| Formula | Symmetry | Functional | Formation energy from the elements [eV per atom] |
|---|---|---|---|
| TiNbMo | I4mm, no. 107 | r²SCAN | -0.05 |